First-principles data

Calculations on RhPt4Al5(101) in P4/m (8.5 Å thin film) with MACE-MPA-0 (machine-learned potential) yield a surface energy of 1.45 J/m².

Calculations on the (100) surface of La5Se4S in I4/mmm (4.2 Å film) with GGA-PBEsol yield a surface energy of 1.03 J/m².

Calculations on BaIrSbO6(11-20) in P312 (8.0 Å thin film) with BLYP (remark: doubtful: it includes the strain energy of another functional's geometry) yield a surface energy of 0.65 J/m².

Calculations on the (110) surface of ScZr4N5 in I4/m (5.1 Å film) with DFT-LDA (remark: doubtful: it includes the strain energy of another functional's geometry) yield a surface energy of 2.63 J/m².

Calculations on V2CoNiSi2(11-20) in R-3m (5.7 Å thin film) with GGA-PBEsol yield a surface energy of 2.09 J/m².

Calculations on the (100) surface of ScRuCoP2 in I-4m2 (7.6 Å film) with r²SCAN+rVV10 yield a surface energy of 2.24 J/m².

Calculations on BaAl2Sn2(100) in P4/nmm (10.1 Å thin film) with r²SCAN+SOC yield a surface energy of 0.46 J/m².

With r²SCAN, we obtain for the (100) surface of SrO2 in Cmcm (7.7 Å film) a surface energy of 0.44 J/m².

With r²SCAN, we obtain for WRuNi2(100) in I-4m2 (7.4 Å thin film) a surface energy of 3.10 J/m².

With rev-vdW-DF2, we obtain for AgCuAu2Sn2(001) in Immm (20.3 Å thin film) a surface energy of 0.69 J/m².

Calculations on ZrNiGe(010) in Pnma (3.9 Å thin film) with PET-OMat-S (machine-learned potential) yield a surface energy of 1.77 J/m².

Calculations on RbBS2(10-10) in R-3c (7.6 Å thin film) with GGA-PBEsol yield a surface energy of 0.30 J/m².

Calculations on Au4Si(001) in C2221 (3.9 Å thin film) with r²SCAN yield a surface energy of 1.22 J/m².

With WC, we obtain for RhCo(110) in P4/mmm (9.2 Å thin film) (remark: doubtful: it includes the strain energy of another functional's geometry) a surface energy of 2.65 J/m².

With PET-OMAD-S (machine-learned potential), we obtain for Sc8AgGa2(110) in C2/m (8.9 Å thin film) a surface energy of 1.34 J/m².

With r²SCAN, we obtain for LaRuCo2(11-20) in R3m (4.1 Å thin film) a surface energy of 1.66 J/m².